First-principles data

Q: What does r2SCAN+rVV10 give for CsPt2AuS4 [Cmmm]?
A: The average volume per atom is 27.7 A^3/atom.